Computed values

r²SCAN gives As1 Sc3 Se2 (011) [Immm] (terminated by Se over Sc and Se and, on the other side, terminated by Sc over As) an average surface energy of 1.01 J m⁻² and an average of the principal surface stresses (mean of both faces, tension positive) of 1.2 N/m.
r²SCAN predicts that a (0001) slab of scandium iridium boride (ScIr$_3$B$_4$) [P6$_3$/m] (terminated by B over ScIr$_3$B$_3$ and, on the other side, terminated by ScIr$_3$B$_3$ over B) has an average surface energy of 2.50 J m⁻² and an average of the principal surface stresses (mean of both faces, tension positive) of 3.0 N/m.
r²SCAN predicts that ordered BaZr$_{0.75}$Ti$_{0.25}$O$_3$ (101) [P4/mmm] (terminated by half a layer of BaO over TiO$_2$ and, on the other side, terminated by half a layer of BaO over ZrO$_2$, BaO and ZrO$_2$) has an average surface energy of 1.13 J m⁻² and an average of the principal surface stresses (mean of both faces, tension positive) of 0.5 N/m.
r²SCAN gives the (001) surface of Sc2PdCu [P4/mmm] (ending in Sc over Cu and, on the other side, ending in Pd over Sc) an average surface energy of 1.63 J m⁻² and an average of the principal surface stresses (mean of both faces, tension positive) of 0.8 N/m.
r²SCAN gives a (111) slab of Y-Cu-In compound YCu$_4$In [F$\bar{4}$3m] (terminated by 3 Cu over In and, on the other side, terminated by Y over Cu) an average surface energy of 1.60 J m⁻² and an average of the principal surface stresses (mean of both faces, tension positive) of 1.2 N/m.
r²SCAN gives the (001) surface of Sc6MgIn [P4/mmm] (ending in ScIn over 2 Sc and, on the other side, ending in 2 Sc over ScMg) an average surface energy of 1.20 J m⁻² and an average of the principal surface stresses (mean of both faces, tension positive) of 0.9 N/m.
r2SCAN+U gives a (11$\bar{2}$0) slab of manganese indium tin oxide (MnIn$_2$SnO$_6$) [R3] (terminated by O over 2 O and, on the other side, terminated by O over O, O and MnIn$_2$Sn) an average surface energy of 1.43 J m⁻², an energy of occupied surface states above the valence band maximum of 0.40 eV and an average of the principal surface stresses (mean of both faces, tension positive) of 1.8 N/m.
r²SCAN predicts that a (001) slab of scandium copper oxide (Sc$_3$CuO) [Cmcm] (terminated by ScCu over Sc and, on the other side, terminated by Sc over O) has an average surface energy of 1.56 J m⁻² and an average of the principal surface stresses (mean of both faces, tension positive) of 0.8 N/m.
r²SCAN predicts that half-Heusler YNiSb (111) (terminated by Sb over Ni and, on the other side, terminated by Y over Ni) has an average surface energy of 1.64 J m⁻² and an average of the principal surface stresses (mean of both faces, tension positive) of 1.3 N/m.
r²SCAN gives a (001) slab of strontium indium oxide (Sr$_7$In$_3$O$_2$) [Cmmm] (terminated by Sr$_5$O$_2$ over Sr$_2$In$_3$ and, on the other side, terminated by Sr$_2$In$_3$ over Sr$_5$O$_2$) an average surface energy of 0.68 J m⁻² and an average of the principal surface stresses (mean of both faces, tension positive) of 0.4 N/m.
r2SCAN+rVV10 predicts that a (111) slab of lanthanum aluminum antimonide (La$_2$AlSb$_4$) [P$\bar{4}$m2] (terminated by Al over La and, on the other side, terminated by La over Sb) has an average surface energy of 0.83 J m⁻² and an average of the principal surface stresses (mean of both faces, tension positive) of 0.7 N/m.
r²SCAN gives a (110) slab of samarium rhodium carbide (SmRh$_3$C) [Pm$\bar{3}$m] (terminated by SmRhC over 2 Rh and, on the other side, terminated by 2 Rh over SmRhC) an average surface energy of 2.13 J m⁻² and an average of the principal surface stresses (mean of both faces, tension positive) of 2.7 N/m.
r²SCAN gives a (100) slab of Hf-Ni-Zn compound HfNiZn$_5$ [P4/mmm] (terminated by HfNiZn$_2$ over 3 Zn and, on the other side, terminated by 3 Zn over HfNiZn$_2$) an average surface energy of 1.58 J m⁻² and an average of the principal surface stresses (mean of both faces, tension positive) of 0.4 N/m.
r²SCAN predicts that Mn1 P4 Si4 (001) [P1] (terminated by Si over P, Si and P and, on the other side, terminated by P over Si, P and Mn) has an average surface energy of 1.22 J m⁻² and an average of the principal surface stresses (mean of both faces, tension positive) of 1.3 N/m.
r²SCAN gives ordered Sr$_{0.25}$Ca$_{0.75}$Mg$_2$ (01$\bar{1}$2) [R3m] (terminated by 6 Mg over SrCa and, on the other side, terminated by 2 Ca over 2 Mg) an average surface energy of 0.74 J m⁻² and an average of the principal surface stresses (mean of both faces, tension positive) of 0.2 N/m.
r²SCAN gives ordered GaAs$_{0.25}$P$_{0.75}$ (100) [P$\bar{4}$3m] (terminated by half a layer of Ga over 2 P and, on the other side, terminated by half a layer of Ga over AsP) an average surface energy of 1.17 J m⁻², a depth of empty surface states below the conduction band minimum of 0.42 eV and an average of the principal surface stresses (mean of both faces, tension positive) of -0.1 N/m.